Experimentally, Co2O3 (phase not stated) has a band gap of 1.8 eV (approximate value). When corundum-type cobalt sesquioxide is calculated with HSE06, the computed VBM–CBM gap is 3.64 eV. Measurements on CaB2O4 (Pccn) find a density of 2.88 g/cm³ (calciborite). When calciborite (calcium metaborate) is calculated with r²SCAN, the theoretical density is 2.88 g/cc, the energy relative to competing phases is -10 meV/atom and the energy of cohesion is 6.62 eV per atom. When TaMn₂B₄ (Immm) is calculated with r²SCAN, the site magnetic moment (max.) is 2.35 μB, the magnetization is 0.88 T, the magnitude of the spin polarisation of the Fermi-level density of states is 20 % and the E(lowest non-FM order) − E(FM) is 61 meV per magnetic atom. When SrIrGa (P4/nmm) is calculated with r²SCAN, the formation energy is -0.61 eV per atom. When the (01-15) surface of Li2HfTeO6 (R3) is calculated with r2SCAN+rVV10, the surface formation energy is 1.69 J m-2. When FeCoIr₂ (P4mm) (double counting: fixed, kelvin: 600) is calculated with r2SCAN+DMFT at 600 K with a fixed double counting, paramagnetic, the energy gap from paramagnetic DMFT is 0.0 eV. We ran r²SCAN on Sr4SiSe2 (Amm2) and found that its theoretical density is 3.91 g/cc, its energy relative to competing phases is 59 meV/atom, its energy of cohesion is 3.91 eV per atom and its density of states at the Fermi level is 0.03 per eV per atom. When Yb₂CuGe₄O₁₂ (P1̄) is calculated with r2SCAN+U, the theoretical density is 6.02 g/cc and the energy relative to competing phases is 41 meV/atom.